{"compound": "hydroxylated monoclinic HfO₂(001) surface (7.6 bridging OH/nm²)", "system": "O atom (bonded to Mo, and to Hf of the surface) of intact adsorbed MoO2Cl2, 0.95 nm⁻² coverage", "method": "PBEsol ΔSCF on r²SCAN+rVV10 geometries", "remark": "its lab check passed, but had no case like this", "EB(O 1s) (adsorbate-free surface E_vac = 0, calibrated to one experimental line) [eV]": 536.18, "O 1s core-level shift with respect to the substrate line [eV]": 0.77}
{"compound": "gas-phase dissociative electron attachment e⁻ + SiCpMe3 → SiMe3 + Cp⁻", "method": "CCSD(T)//ωB97X-D3(BJ)", "remark": "not checked against measurements", "thermochemical reaction threshold ΔE(0 K) [eV]": 1.49}
{"compound": "clean GaN(10-10)", "system": "reaction Mg(C5H5)2(g) → MgC5H5* + C5H5* (dissociative adsorption; MgC5H5 goes to the N atom and C5H5 to the Ga atom) at two top atoms that face each other across a trough (bare Ga and bare N), 1.32 nm² cell", "method": "r²SCAN+rVV10", "remark": "this method missed its lab check on barriers; a higher saddle may lie on the way; a lower path may exist; crowded by its periodic images; the saddle covers only a later part of the step", "activation barrier from the start of the path [eV]": 0.43, "apparent activation energy (TS relative to the separated reactants) [eV]": -2.28}
{"compound": "Si(001)-(2×1) with SB steps having rebonded edges and H passivation away from the reaction site", "system": "reaction SnH4(g) → SnH3* + H* (dissociative adsorption) at the two atoms of the upper terrace's last dimer (bare Si and bare Si), 4.73 nm² surface cell", "method": "r²SCAN+rVV10", "Sn-Si bond length of the newly formed bond in the product [angstrom]": 2.57, "H-Si bond length of the newly formed bond in the product [angstrom]": 1.50}
{"compound": "α-cristobalite SiO₂(101) slab with single (Q3) silanols at a coverage of 4.9 nm⁻²", "system": "O atom (in C4H10AlO3; bonded to 2 O) of the adsorbed product of the step O-AlEt2* + O3 → O-AlEt(OOOEt)* (earlier: AlEt3 monomer binds at O-H and loses Et as C2H6), 0.61 nm⁻² coverage", "method": "r²SCAN+rVV10", "remark": "the product may have lower forms", "shortest O–O bond [angstrom]": 1.43, "largest bonded O–O distance [angstrom]": 1.45, "vertical position with respect to the top non-H surface atom prior to adsorption [angstrom]": 2.3}
{"compound": "an Al vacancy near the interface of Al2O3 on Al0.25Ga0.75N(0001)", "system": "0.8 Å into the Al0.25Ga0.75N from interface 1, the Ga face, (0001), of Al0.25Ga0.75N against Al2O3, at a site bonded to 3 N + 1 O", "method": "DFT-HSE06", "remark": "one site in one model; this method missed its lab check", "ε(-2/-3) − E_VBM, a-Al₂O₃ [eV]": 2.61, "trap level (-2/-3) below EC of a-Al₂O₃ [eV]": 2.83}
{"compound": "wurtzite BeO", "space_group": "P63mc", "system": "Zn on Be's site next to a vacancy of Be, in the lowest form on its migration path", "method": "DFT-r2SCAN", "remark": "a rival form or path lies close; not checked against measurements", "relaxation volume in charge state -2 with the Fermi level at the valence band maximum [Å^3]": 13.6, "relaxation volume for q = -2, EF at the CBM [Å^3]": -2.2}
{"compound": "aqueous [Zr(C4H4O4)(OH)2(H2O)2]", "system": "octahedral, singlet, ligand bound by 2 carboxyl O; ligand, in any protonation state: succinate", "method": "ωB97M-V/SMD//B3LYP-D4 with 12 explicit outer waters", "total IAO charge on the outer water molecules [e]": 0.03}
{"compound": "beta-Si₃N₄", "space_group": "#176", "system": "Hf_Si–O_N, charge -3, on the N site with 3 Si at 1.73 to 1.74 Å, atom: O with 1 Si at 1.65 Å and 1 Hf at 1.99 Å, part of the defect", "method": "PBEsol ΔSCF on r²SCAN geometries", "remark": "such values missed their lab check", "ΔEB(O 1s) relative to O_N (q = +1) [eV]": -5.69}
{"compound": "O vacancy near the amorphous La₂O₃/amorphous HfO₂ interface", "system": "4-coordinated site (all Hf) in amorphous HfO₂, 3.2 Å away from interface 1", "method": "HISS", "remark": "one site in one model; a metastable level in HSE06; the glass itself may hold the carrier; the defect moves or rebonds away from this site; not converged with the cell's size; a lower structure may be missing; the same calculation in HSE06 missed its lab check", "ε(+2/+1) − E_VBM, a-La₂O₃ [eV]": 5.13}
{"compound": "the gas-phase abstraction SiCl(CH3)3 + O → SiCl(CH2)(CH3)2 + OH", "method": "transition-state theory with Eckart tunneling on r²SCAN-D4//ωB97X-D3(BJ)", "log10 of the bimolecular rate constant in cm³/(molecule·s) at 100 °C (high-pressure limit)": -9.7, "log10 of the bimolecular rate constant in cm³/(molecule·s) at 200 °C (high-pressure limit)": -10.0, "log10 of the bimolecular rate constant in cm³/(molecule·s) at 300 °C (high-pressure limit)": -10.2, "log10 of the bimolecular rate constant in cm³/(molecule·s) at 400 °C (high-pressure limit)": -10.4}
{"compound": "Si₃₀C₁₀O₅₅H₃₀ supercell representing OSG (SiCOH) with 1 terminal methyl per 3 Si", "system": "reaction Si-CH3 + CH3OH → Si-OCH3 + CH4 of one molecule with one Si-CH3 bond, in the TS for one 1.83 Å bond picked for low TS energy, with 3 O and 1 C on the attacked Si and 3 H and 1 Si on the leaving C, whose other bonds make 108°, 112° and 113° with the reacting bond", "method": "r²SCAN+rVV10", "remark": "the glass is a bond-switching model", "net atomic charge on the attacked Si (Bader) [e]": 3.20, "Bader charge on the leaving C atom [e]": -0.63, "Bader charge on the O atom of the molecule [e]": -1.33, "q_Bader(transferred H) [e]": 0.55}